DFT results

At the r2SCAN+D3(BJ) level, an atomically thin sheet of SnSSe (180°-twisted bilayer, S-on-Se stacking) shows a bilayer binding energy of 0.165 J/m^2.

According to PBEsol+D3(BJ), an atomically thin sheet of ordered In0.5Ga0.5Se (remark: doubtful: it includes the strain energy of another functional's geometry) has a formation enthalpy of -0.4 eV per atom.

According to PET-OMat-S (machine-learned potential), tetragonal Fe3Ni in P4/mmm has a formation enthalpy of 0.0 eV per atom.

At the LDA level, orthorhombic Sc2InN3 in Immm shows a conduction-band effective mass of 0.41 mₑ.

According to r2SCAN, monoclinic Co2NiPdGeSi3 in Pm (1/1 superlattice) has a density of states within about 0.4 eV of the Fermi energy of 0.294 states/eV per atom.

At the PBEsol level, DyLuIr6B4 in P6/mmm (1 + 1 superlattice) (remark: doubtful: differences from other cells or methods may come from unequal k-meshes, smearings or other settings) shows a volumetric mass density of 16.18 g cm⁻³, a mean nearest-neighbor separation of 2.353 Å, a lattice parameter c of 6.249 Å, a mean Dy–neighbor distance (20 nearest neighbors) of 3.119 Å and a mean Lu–neighbor distance (20 nearest neighbors) of 3.114 Å.

According to SevenNet-l3i5 (machine-learned potential), AgCu3Ni2AlSn in Pmm2 (2 + 2 superlattice) has an atomic volume of 14 Å^3/atom.

At the PET-OMat-S (machine-learned potential) level, monoclinic Ga4PAsBiSb in Cm (2/2 superlattice) shows a formation enthalpy of -0.1 eV per atom.

At the PBE+D3(BJ) level, a sheet of Pt3Se4Te2 (two layers, parallel, Se over Se) (remark: doubtful) shows a work function Φ of 5.1 eV.

At the Stillinger-Weber (force field) level, Hg2TeSe in P3m1 shows an atomic volume of 31 Å^3/atom.

At the MACE-MPA-0 (machine-learned potential) level, trigonal BaAl2PbSi in P3m1 shows an elastic stiffness c11 of 61.57 GPa, an elastic stiffness c12 of 25.17 GPa, an elastic stiffness c13 of 31.10 GPa, an elastic stiffness c33 of 52.62 GPa, an elastic stiffness c44 of -2.56 GPa and a highest Gamma-point phonon wavenumber of the calculated cell of 332.1 cm⁻¹.

According to PBE+D3, an atomically thin sheet of BiSbTe3 (bilayer, 180° twist, Te above subsurface Te) has a calculated smallest direct gap of 0.576 eV.

At the PBE level, orthorhombic MnFe2Co in Pmmm shows a magnetic moment of 2.1 μ_B/atom.

According to PBE, MnP-type nickel germanide has a formation enthalpy of -0.3 eV per atom.

According to PET-OMat-S (machine-learned potential), orthorhombic MnFeCo6 in Pmm2 (2/2 superlattice) has an atomic volume of 11 Å^3/atom.

At the MACE-MPA-0 (machine-learned potential) level, trigonal ScInO3 in P3m1 (3/3 superlattice) shows a formation enthalpy of -2.6 eV per atom.

At the r2SCAN level, TiGaAl2As4 in P-4m2 (remark: doubtful: it includes the strain energy of another functional's geometry) shows a formation enthalpy of -0.5 eV per atom.

According to GLLB-SC, an atomically thin sheet of gallium telluride (GaTe) (bilayer, 180° twist, Te above a hollow site) has a calculated bandgap energy of 1.4 eV.

At the MS2 level, HfSiC2 in P63mc shows a hole effective mass (harmonic mean over directions) of 1.098 mₑ.

According to PBE+D3(BJ), a sheet of NbSe2 (two layers, turned 180°, Se over Nb) has a work function Φ of 5.5 eV.

According to PET-MAD-S 1.6+D3(BJ) (machine-learned potential), rhombohedral ordered Ba0.5Sr0.5CaNCl in R3m (1/1 superlattice) has an atomic volume of 22 Å^3/atom.

At the PBE+D3(BJ) level, monoclinic PtPdTe2SeS in Pm (2/2 superlattice) shows a mean Se–neighbor distance (3 nearest neighbors) of 2.585 Å and a mean S–neighbor distance (3 nearest neighbors) of 2.501 Å.

At the PBE level, monoclinic ordered Zr0.5Ti0.5Si0.5Ge0.5 in Pm (1/1 superlattice) shows an atomic volume of 17 Å^3/atom.

According to PBE, hexagonal ordered W0.5Mo0.5Se2 in P-6m2 has a hole effective mass (harmonic mean over directions) of 0.867 mₑ.